Computed values

Compound & System & Theory & Remark & E$_a$,perm (per atom, vs. triplet O$_2$ gas) [eV] \\
\hline
single O atom inserted into amorphous Hf$_{41}$Si$_{11}$N$_{48}$ & averaged over cells, excluding ZPE & r2SCAN & not checked against measurements; an unconverged hop may be higher; the glass itself settled at a saddle, which makes this unsure; for H in metallic glasses such barriers are mostly above the measured ones; a learned potential made the glass & -2.61 \\